DFT results

Q: What does PBE+D3 give for CdO<sub>3</sub>Zn<sub>2</sub> (Cm) (+2.25% strain applied along the [100] axis)?
A: The strain energy per atom is 1.741 meV atom⁻¹ and the uniaxial stress σ (positive in tension) is 1.820 GPa.

Task: estimate the LDA result for GeO<sub>8</sub>Ti<sub>2</sub>Zr (Cm) (+4.5% shear deformation between [100] and [010]).
Answer: strain energy per atom 2.546 meV atom⁻¹ and τ 1.567 GPa

Task: estimate the PET-MAD-S 1.6 (machine-learned potential) result for ordered InTe<sub>0.5</sub>S<sub>0.5</sub> (Fmmm) (+1.6% equibiaxial strain in (001)).
Answer: strain energy per atom 2.182 meV atom⁻¹ and mean biaxial stress (tension positive) 0.736 GPa

Task: estimate the PBE0+D3(BJ) result for ordered Mg<sub>0.25</sub>Zn<sub>0.75</sub>O (P-4m2) (+1.5% strain applied along the [110] axis) (remark: doubtful: it includes the strain energy of another functional's geometry).
Answer: strain energy per atom 1.006 meV atom⁻¹

Q: What does PBEsol give for CsRbGe2Cl6 (Pm) (+1.6% uniaxial strain along [100])?
A: The strain energy per atom is 0.130 meV atom⁻¹ and the uniaxial stress σ (positive in tension) is 0.234 GPa.

Task: estimate the MEAM (force field) result for C36 Co<sub>2</sub>Ti (-1% strain applied along the [0001] axis).
Answer: strain energy per atom 0.931 meV atom⁻¹ and uniaxial stress σ (positive in tension) -2.456 GPa

Task: estimate the r²SCAN+D3(BJ)-ATM result for K<sub>3</sub>O<sub>8</sub>Ta (I-42m) (-1.5% equibiaxial strain in (001)).
Answer: strain energy per atom 2.604 meV atom⁻¹ and mean biaxial stress (tension positive) -1.942 GPa

Q: What does PBE give for FeSTe (Pmn2<sub>1</sub>) (+4.5% shear deformation between [001] and [100])?
A: The strain energy per atom is 7.316 meV atom⁻¹ and the τ is 2.938 GPa.

Q: What does PBE give for O<sub>3</sub>SrTi (Amm2) (+1.5% strain applied along the [001] axis)?
A: The strain energy per atom is 1.294 meV atom⁻¹ and the uniaxial stress σ (positive in tension) is 2.469 GPa.

Q: What does PBE give for AlAsIn<sub>2</sub>Sb<sub>2</sub> (P3m1) (-1.6% equibiaxial strain in (0001))?
A: The strain energy per atom is 4.642 meV atom⁻¹ and the mean biaxial stress (tension positive) is -1.491 GPa.

Task: estimate the PBE+D3(BJ) result for InGaSSe (P3m1) (-1.2% biaxial strain in the (0001) plane).
Answer: strain energy per atom 2.283 meV atom⁻¹ and mean biaxial stress (tension positive) -1.212 GPa

Q: What does r²SCAN+rVV10 give for AgInAsCl (P3m1) (-1% biaxial strain in the (0001) plane)?
A: The strain energy per atom is 1.390 meV atom⁻¹ and the mean biaxial stress (tension positive) is -0.862 GPa.

Q: What does PET-OMAD-S (machine-learned potential) give for hcp Cu (-2% equibiaxial strain in (0001))?
A: The strain energy per atom is 9.010 meV atom⁻¹ and the mean biaxial stress (tension positive) is -6.670 GPa.

Task: estimate the PET-OMat-S+D3(BJ) (machine-learned potential) result for ZrSSe (C2/m) (+1.5% uniaxial strain along [010]).
Answer: strain energy per atom 1.711 meV atom⁻¹ and uniaxial stress σ (positive in tension) 1.577 GPa

Q: What does GFN1-xTB (tight binding) give for SiSn (Pmma) (+0.75% biaxial strain in the (001) plane)?
A: The strain energy per atom is 0.663 meV atom⁻¹ and the mean biaxial stress (tension positive) is 0.566 GPa.

Task: estimate the PBE result for a 2D sheet of C (strained +1.5% along both in-plane axes).
Answer: strain energy per atom 14.73 meV atom⁻¹ and average in-plane stress (tensile positive) 5.761 N/m